{"compound": "individual Au atom on a free-standing 1H-WSe2 membrane with a defect cut from its upper face by removing one W and three Se atoms bonded to it", "method": "r²SCAN+rVV10", "remark": "this method missed its lab check", "E_bind at the most favourable binding site, free-atom reference, positive when bound [eV]": 3.52, "penetration transition-state energy vs. free atom [eV]": -3.22, "adsorption energy at the most stable site relative to bulk Au, negative if more stable than the bulk [eV]": 0.29, "E_f of the penetration transition state (μ_Au = bulk Au) [eV]": 0.60, "lowest-energy-site energy with respect to an adatom on the pristine monolayer [eV]": -2.57, "energy at the top of the pass-through path measured from the adatom state on the pristine monolayer [eV]": -2.27}
{"compound": "gas-phase EI fragmentation pathway RuO2(OH) + e⁻ → RuO(OH) + O⁺ + 2e⁻", "method": "CCSD(T)//ωB97X-D3(BJ)", "remark": "not checked against measurements; a large triples correction; a ground state's spin is unsure", "thermodynamic threshold (T = 0 K) [eV]": 18.36}
{"compound": "reaction [Fe(H2O)6]³⁺ + C3H3NS ⇌ [Fe(C3H3NS)(H2O)5]³⁺ + H2O in aqueous solution", "system": "ligand, in any protonation state: thiazole", "method": "r²SCAN-D4/SMD//B3LYP-D4 with 12 explicit outer waters", "remark": "the same calculation in ωB97M-V/SMD missed its lab check; the method's mean absolute error on like measurements is 1.9 log units", "log10 K_assoc at T = 25 °C": 1.3}
{"compound": "4H-SiC", "space_group": "P63mc", "system": "Mg on Si's site, 4H polytype, charge 0, spin 1, on the quasi-cubic site of Si, about Cs symmetry, nucleus: Si with 4 C at 1.85 to 1.89 Å, 1.85 Å from the atom with the most spin, mean of 2 alike", "method": "PBEsol on HSE06 geometries", "Voronoi spin population of the atom [electrons]": 0.008}
{"compound": "Si2N2O", "space_group": "Cmc21", "system": "O-on-N antisite defect adjacent to a Si vacancy defect (O_N–v_Si), charge -2, spin 1/2, about C1 symmetry, nucleus: Si with 2 O at 1.65 to 1.67 Å and 2 N at 1.66 to 1.75 Å, part of the defect, 1.66 Å from the atom with the most spin", "method": "HSE06 hybrid DFT", "Voronoi spin population of the atom [electrons]": 0.010, "s-projected spin magnetization within the atom's PAW sphere [electrons]": -0.002, "p-orbital spin population in the atom's PAW sphere [electrons]": -0.002, "d contribution to the site's PAW-sphere spin magnetisation [electrons]": 0.008}
{"compound": "free-standing (110) slab of monoclinic (P21/c) ZrO2 with 7 cation layers", "system": "bare", "method": "r²SCAN+rVV10", "remark": "this method missed its lab check", "interlayer relaxation between cation layers 1 and 2 relative to the bulk (numbered from the surface with the higher vacuum level) [%]": -12.7, "interlayer relaxation between cation layers 2 and 3 relative to the bulk (numbered from the surface with the higher vacuum level) [%]": 9.4, "interlayer relaxation between cation layers 3 and 4 relative to the bulk (numbered from the surface with the higher vacuum level) [%]": -1.6, "interlayer relaxation between cation layers 4 and 5 relative to the bulk (numbered from the surface with the higher vacuum level) [%]": -1.8, "interlayer relaxation between cation layers 5 and 6 relative to the bulk (numbered from the surface with the higher vacuum level) [%]": 6.3, "interlayer relaxation between cation layers 6 and 7 relative to the bulk (numbered from the surface with the higher vacuum level) [%]": -15.5}
{"compound": "HfZrO4", "space_group": "P-1", "system": "C interstitial (C_i), an ordered alloy, in the growth that favours it most, with chemical potentials relative to the elements of 0 eV for C", "method": "r²SCAN with HSE06 band edges", "remark": "a lower state may be missing; an unsure finite-size correction; not checked against measurements", "defect formation energy at the valence band maximum (q = +4) [eV]": -5.49}
{"compound": "Pt(001)/P4mm-PbTiO3(001)/Pt(001) junction in short circuit", "system": "17 cation planes thick, ending in PbO, fcc Pt strained to fit the film, abrupt single-domain model, with Sr in place of all the outermost cations at its top interface, polarized toward the top interface", "method": "PBEsol on r²SCAN+rVV10 geometries", "remark": "not checked against measurements; carriers spilled into the film in r2SCAN+rVV10, so barriers and fields reflect a pinned band edge, not the interface", "electric field in the film perpendicular to the interfaces (positive in the polarisation direction) [MV/cm]": -3.9}